DFT results

formula & symmetry & system & functional & remark & result \\
\hline
TiO2(101) (anatase, clean surface) & - & ordered monolayer of the thiol C8H18S (R-SH → RS* + H*, R = octyl, H* on a surface anion), packing density 3.45 molecules/nm², 2 per supercell & rev-vdW-DF2 & this kind of calculation missed its lab check; such changes were mostly too negative; protons moved, so the layer isn't quite the equation's product & work function shift ΔΦ on coating (vacuum-level step, excluding band bending) -1.54 eV \\
elementary step *BOC(CH3)(CHC(CH3)(O)) → *acac + *B over Ru(10-15) & - & acac: acetylacetonate & rev-vdW-DF2 & this method missed its lab check & forward activation barrier from the adsorbed reactant 0.82 eV \\
monoclinic (P21/c) Hf0.5Zr0.5O2 with Ge on 6.25% of the cation sites & - & clamped to the polar phase's (001) plane at +2% biaxial strain, in its own lowest orientation, one quasi-random Hf15Zr15Ge2O64 cell & HSE06 on r2SCAN+rVV10 geometries & not checked against measurements & calculated band-gap energy (counting any defect levels) 5.31 eV \\
adsorbate-free Mo(110) & - & surface Mo atom (bonded to 10 Mo, and to N of the adsorbate; 0.2 Å above the adsorbate-free surface's top heavy atom; one of 2 alike) beside intact adsorbed Ti(NMe2)4, adsorbate coverage of 0.89 per nm² & r2SCAN+rVV10 & - & d_min(Mo–Mo) 2.68 angstrom; maximum Mo–Mo bond length 3.20 angstrom; substrate–adsorbate bond distance d(Mo–N) 2.25 angstrom \\
surface reaction SiH3I* → SiH2I* + H* on the Si-terminated IrSi(011) surface (axes b < a < c) & - & - & optB88-vdW//rev-vdW-DF2 & the same calculation in rev-vdW-DF2 missed its lab check; the saddle has no imaginary mode on a rigid slab; it probably has a faster way to split; the saddle is mainly another motion than the bond's breaking & forward activation barrier from the adsorbed reactant 0.02 eV; E_a,app (from the gas-phase reactant) -0.57 eV \\
transition state for gas-phase ligand exchange between WF6 and Zn(C2H5)2 to give W(C2H5)F5 and Zn(C2H5)F & - & singlet PES & ωB97X-D3(BJ) & - & d(W–F) of the breaking bond 1.89 angstrom; bond order (Mayer) of the W–F bond undergoing cleavage 0.91; d(Zn–C) of the breaking bond 2.00 angstrom; bond order (Mayer) of the Zn–C bond undergoing cleavage 0.77; W-C distance (forming bond) 2.91 angstrom; Mayer bond index for the forming W-C bond 0.28 \\
monoclinic hafnium dioxide & - & hafnium-site silicon adjacent to interstitial hydrogen, charge -1, C1 symmetry, atom: the defect's Si, with 1 H and 3 O as neighbours & r2SCAN & - & highest local vibrational mode (LVM) frequency with only this atom allowed to move 702 cm^-1; second-highest vibrational wavenumber from the single-atom partial Hessian (all other atoms frozen) 638 cm^-1; Einstein-oscillator wavenumber ν̃_E for one atom vibrating along its axis of smallest force constant in an otherwise rigid lattice 573 cm^-1 \\
AlN(10-10) with NH2 and H coadsorbed one per site on all first-layer Al and N atoms respectively & - & band of the Al-N stretch of NH2 bonded to Al (mixed with the motion of the slab's own bonds; one mode per cell), in-plane cell area of 0.9 nm² & PBEsol & not checked against measurements & surface-normal component of the infrared intensity per cell 49 km/mol \\
polar o-phase (Pca21) Hf0.5Zr0.5O2 (111) film with 8 layers of metal ions and vacuum on both sides & - & bare faces, alternately stacked Hf and Zr planes, polar direction parallel to c & r2SCAN+rVV10 & not checked against measurements; includes the effect of the field from its faces' net charge & slab energy in excess of the bulk crystal divided by the total area of both surfaces 1.756 J/m²; energy measured from that of the bulk P21/c monoclinic structure 349.7 meV per cation \\
gas-phase DEA reaction AlH(NH2) + e⁻ → Al(NH2) + H⁻ & - & - & r2SCAN-D4//ωB97X-D3(BJ) & not checked against measurements & 0 K thermochemical limit for the reaction 1.31 eV \\
tellurium–platinum neutral-atom pair in isolation & - & lowest-lying state found, unrestricted orbitals & scalar-relativistic r2SCAN & - & excess of α over β electrons at an interatomic distance of 1.5 Å 2; excess of α over β electrons at an interatomic distance of 1.6 Å 2; excess of α over β electrons at an interatomic distance of 1.8 Å 2; excess of α over β electrons at an interatomic distance of 2 Å 2; excess of α over β electrons at an interatomic distance of 2.2 Å 2 \\
InAl7N8 & Cm & B on N's site, an ordered alloy, on the 2a site with 4 Al neighbours at a mean 1.94 Å, with the pure elements as reservoirs & HSE06 & not checked against measurements & ΔE_f(q = -2) with the Fermi energy at the VBM 12.44 eV \\
SiH2 on the bare tungsten (110) surface & - & coverage 0.88 per nm², reacted: split into Si (on W) and 2 × H (on W), 2 Si-H bonds opened & r2SCAN+rVV10 & this method missed its lab check; other products may be lower & reactive adsorption energy from the gas (negative if exothermic) -5.69 eV \\
hydroxylated α-Al2O3(0001), with 15.3 bridging OH per nm² & - & reaction O-H* + O-AlMe(OiPr)* → (O)2Al(OiPr)* + CH4 (later ligand exchange; following O-H* + AlMe2(OiPr) → O-AlMe(OiPr)* + CH4; the grafted Al is bonded to one O and one OH of the surface), 1.37 nm² cell & r2SCAN+rVV10 & - & ZPE correction to the barrier -0.13 eV; zero-point vibrational energy (ZPVE) correction to the reaction energy for forming the separated products -0.06 eV \\
Si(001) 2×1 surface without co-adsorbates & - & reaction H* + H* → H2(g) (recombinative desorption) at facing atoms of two dimer rows (Si-H and Ge-H), A = 2.36 nm² per surface cell & r2SCAN+rVV10 & not checked against measurements; a bare dimer is flat rather than buckled in some state; a state with two lone dangling bonds may have a lower, spin-polarized form & reaction energy to the separated products 1.48 eV \\
amorphous oxide of In and Zn in the atomic ratio 5:1 & - & O atom (bonded to 3 In; 2.75 Å from the defect) at interstitial H (charge +1; as a hydroxyl; nearest metals In at 2.4 Å, In at 2.5 Å, In at 2.6 Å, In at 2.8 Å and In at 3.3 Å) & r2SCAN & not checked against measurements; a learned potential made the glass; without the cell's charged background, about 0.2 eV higher per unit of positive charge; with the core hole its sign may differ & O 1s binding energy shift in the initial-state approximation, relative to the O mean in the pristine film -0.03 eV; initial-state chemical shift of the O 1s XPS binding energy from the same atom's defect-free value 0.03 eV \\
α-quartz silicon dioxide & P3_221 & silicon-site beryllium, in the q = -2 charge state & r2SCAN & such values missed their lab check & average change in oxygen 1s binding energy from its perfect-crystal value for 4 atoms 1.6 Å from the defect center (initial-state approximation) -4.10 eV; average change in oxygen 1s binding energy from its perfect-crystal value for 4 atoms 3.5 Å from the defect center (initial-state approximation) -1.85 eV; average change in oxygen 1s binding energy from its perfect-crystal value for 2 atoms 3.6 Å from the defect center (initial-state approximation) -1.52 eV; O 1s binding energy shift relative to defect-free bulk in the initial-state approximation (single atom 3.9 Å from the defect centre) -1.81 eV \\
metallic rhodium (Rh) & Fm-3m & randomly placed interstitial N atoms, 5.8 defects per 100 lattice sites & r2SCAN on PBEsol geometries & - & approximate relative contribution of rhodium to the PDOS at E_F 100 %; approximate relative contribution of nitrogen to the PDOS at E_F 0.0 % \\
amorphous InGaZnO4 & - & hydroxyl's O at interstitial H (charge +1) & LAK with a full core hole on r2SCAN geometries & such values missed their lab check; a learned potential made the glass; some sites aren't minima in HSE06; some sites include a lasting rearrangement of the glass & onset energy of oxygen K-shell absorption (0.25 Mb crossing, 1 eV spectral broadening, calibrated with the measured ZnO peak, average of the 6 atoms with bonds to 2 In and 1 Ga) 533.66 eV; onset energy of oxygen K-shell absorption (0.25 Mb crossing, 1 eV spectral broadening, calibrated with the measured ZnO peak, average of the 4 atoms with bonds to 2 In and 1 Zn) 533.52 eV; photon energy at which the O K-edge absorption cross-section rises to 0.25 Mb (mean of the 3 sites where the absorber is bonded to 3 In, 1 eV broadening, calibrated on the experimental ZnO peak) 533.42 eV; onset energy of oxygen K-shell absorption (0.25 Mb crossing, 1 eV spectral broadening, calibrated with the measured ZnO peak, average of the 8 atoms with bonds to 1 In and 1 Ga) 533.42 eV; onset energy E_onset of the O K absorption edge at 0.25 Mb (average of the 8 sites with a first coordination shell of 1 In, 1 Ga and 1 Zn, 1 eV broadening, calibrated against the measured ZnO peak) 533.60 eV; onset energy of oxygen K-shell absorption (0.25 Mb crossing, 1 eV spectral broadening, calibrated with the measured ZnO peak, average of the 4 atoms with bonds to 1 In and 1 Zn) 533.00 eV \\
an isolated pair of neutral Al and Ga atoms & - & lowest electronic state found, relative to the separate atoms & scalar-relativistic PBE0 & not checked against measurements & interaction potential at an internuclear distance of 1.8 Å 1.568 eV; interaction potential at an internuclear distance of 2 Å -0.352 eV; interaction potential at an internuclear distance of 2.2 Å -1.171 eV \\
amorphous In-Ga-Zn-O (In:Ga:Zn = 4:2:3) & - & O atom (bonded to 2 Ga and 1 Zn; 2.62 Å from the defect) at an O vacancy (charge 0; the missing O was bonded to 2 In and 1 Ga; nearest metals Ga at 1.4 Å, In at 1.8 Å, In at 2.3 Å, Zn at 2.7 Å and Zn at 3.4 Å) & r2SCAN & not checked against measurements; a learned potential made the glass; with the core hole its sign may differ & O 1s binding energy shift in the initial-state approximation, relative to the O mean in the pristine film -0.14 eV; initial-state chemical shift of the O 1s XPS binding energy from the same atom's defect-free value 0.01 eV \\
amorphous AlOF & - & reaction Al* + 3 F* + 2 HI(g) → Al vacancy + AlFI2(g) + 2 HF(g) at a top Al atom (originally bonded to 4 F and 2 O), restructured surface, 1.39 nm² supercell & ωB97M-V//r2SCAN+rVV10 & r2SCAN+rVV10 missed its lab check on which materials etch; one site of one small amorphous model & net reaction energy per atom removed 6.05 eV \\
amorphous In-Ga-Zn-O (In:Ga:Zn = 1:1:2) & - & In atom (bonded to 5 O; 2.16 Å from the defect) at an O vacancy (charge 0; the missing O was bonded to 2 In and 2 Zn; nearest metals Zn at 1.7 Å, In at 2.2 Å, In at 2.6 Å, Zn at 3.0 Å and Ga at 3.1 Å) & r2SCAN & such values missed their lab check, which had only other elements; a learned potential made the glass & C_Q (e²qQ/h) of ¹¹⁵In -177 MHz; quadrupolar asymmetry parameter η_Q 0.27 \\
brookite TiO2:Ce (4 Ce_Ti in 8 f.u.) & - & single SQS, relaxed to zero stress & LDA & the same calculation in r2SCAN+rVV10 missed its lab check; the rutile cell is partly reconstructed; the brookite cell is partly reconstructed; these methods wrongly put other TiO2 phases below rutile; the brookite cell's phonons weren't tested & total energy with respect to the rutile phase -100.0 meV per formula unit \\